We ran r2SCAN+rVV10 on AlN in the B4 (wurtzite) structure ((0001)-oriented film, 0% biaxial strain) and found that its Al effective coordination number is 4.0, its mean bond length around Al is 1.889 angstrom, its N effective coordination number is 4.0 and its mean bond length around N is 1.889 angstrom.

We ran r2SCAN ΔSCF on r2SCAN+rVV10 geometries on a Ta atom (in C8H24N4Ta; bonded to 4 N, and to Mo of the surface) of the adsorbed product of the step Ta(NMe2)5 → Ta(NMe2)4* + NMe2* on clean Mo(110) (at a coverage of 0.89/nm²) (remark: its lab check passed, but had no case like this; its calibration, in a metal, may not carry over; the product may have lower forms; less sure for a transition metal in a compound) and found that its EB(Ta 4f7/2) (EF = 0, calibrated to one experimental line) is 23.90 eV.

When the Na–Re pair (neutral atoms, isolated) (lowest state found, E(AB) − E(A) − E(B)) is calculated with scalar-relativistic PBE0 (remark: not checked against measurements; lacks spin-orbit coupling, which matters here), the pair interaction energy at an interatomic distance of 0.9 Å is 148.5 eV, the pair interaction energy at an interatomic distance of 1 Å is 96.57 eV, the pair interaction energy at an interatomic distance of 1.1 Å is 63.24 eV, the pair interaction energy at an interatomic distance of 1.2 Å is 41.98 eV, the pair interaction energy at an interatomic distance of 1.3 Å is 28.21 eV and the pair interaction energy at an interatomic distance of 1.4 Å is 18.93 eV.

When an O atom (bonded to 3 In and 1 Ga; 3.96 Å from the defect) at interstitial H (charge -1; as H on metal; nearest metals Zn at 1.6 Å, Zn at 1.9 Å, In at 2.5 Å, Zn at 2.7 Å and In at 2.8 Å) in melt-quenched amorphous InGaZnO4 (quench rate 3 K/ps) is calculated with HSE06 on r2SCAN geometries (remark: such values missed their lab check; a learned potential made the glass; usually not the lowest form at this charge; includes a lasting rearrangement of the glass), the NQCC C_Q for ¹⁷O is 2.53 MHz.

We ran r²SCAN on chlorine-doped SnO2 (P42/mnm) with [Cl_O] = 5.7×10²⁰ cm⁻³ (1.04% of that sublattice) (periodically repeated neutral impurities of C2v symmetry, r2SCAN lattice of the pure host, spin-orbit coupling not included) (remark: the same calculation in HSE06 missed its lab check; another form is close in energy, and other methods may prefer it) and found that its calculated ΔEg on doping (host-like band edges) is -0.002 eV.

When the gas-phase reaction SnCl3(NEt2) → SnCl3 + NEt2 is calculated with r2SCAN-D4//PBE0-D3(BJ) (remark: not checked against measurements), the enthalpy of bond dissociation at 298 K is 216.3 kJ/mol.

We ran optB88-vdW//rev-vdW-DF2 on the surface dissociation step CH3CC* + * → CH2CC* + H* on Al/Sc-terminated Al3Sc(111) (remark: not checked against measurements) and found that its reaction energy with each species adsorbed separately is 0.33 eV.

When GaAs:Mg (F-43m, [Mg] = 1.4×10²¹ cm⁻³, 6.25% of the Ga sublattice) (neutral dopants arranged periodically, cell fixed to the undoped r2SCAN cell) is calculated with r²SCAN (remark: not checked against measurements), the calculated lattice-strain contribution to the doping-induced band gap change is -0.075 eV.

When cubic Laves phase Al2La [Fd-3m] is calculated with LAK (remark: not checked against measurements), the specific Sharvin conductance, (001) plane is 0.446 ×10¹⁵ S/m², the specific Sharvin conductance, (110) plane is 0.442 ×10¹⁵ S/m², the specific Sharvin conductance, (111) plane is 0.446 ×10¹⁵ S/m² and the ⟨G/A⟩ in the ballistic limit, averaged over all plane normals is 0.446 ×10¹⁵ S/m².

We ran r²SCAN on an O atom (bonded to 2 In and 2 Zn; 2.85 Å from the defect) at interstitial H (charge +1; as a hydroxyl; nearest metals Zn at 2.2 Å, Zn at 2.3 Å, In at 2.4 Å, Zn at 2.8 Å and In at 2.9 Å) in amorphous InZnO_x (In/Zn = 1/1) (remark: not checked against measurements; a learned potential made the glass; without the cell's charged background, about 0.2 eV higher per unit of positive charge; with the core hole its sign may differ) and found that its O 1s binding energy shift without final-state effects, relative to the O average in the defect-free film is 0.28 eV and its O 1s binding energy shift in the initial-state approximation, relative to the same atom without the defect is 0.18 eV.

We ran r2SCAN+rVV10 on yttrium and gadolinium co-doped monoclinic HfO2 (P21/c) on 6.25% and 6.25% of cation sites respectively, with 3.12% of O sites vacant for charge compensation (cell and ions relaxed to zero stress, single Hf28Y2Gd2O62 SQS cell) and found that its Y effective coordination number is 6.7, its mean bond length around Y is 2.274 angstrom, its Hf effective coordination number is 6.5, its mean bond length around Hf is 2.120 angstrom, its Gd effective coordination number is 6.5 and its mean bond length around Gd is 2.307 angstrom.

When an Al-for-Si substitution paired with a C-for-Si substitution (Al_Si–C_Si) in α-quartz SiO2 [P3221, No. 154] (charge +1, spin 1, about C1 symmetry, nucleus: Si with 4 O at 1.59 to 1.68 Å, 4.41 Å from the atom with the most spin) is calculated with DD-PBE0 on HSE06 geometries, the local spin population from Voronoi analysis is -0.011 electrons.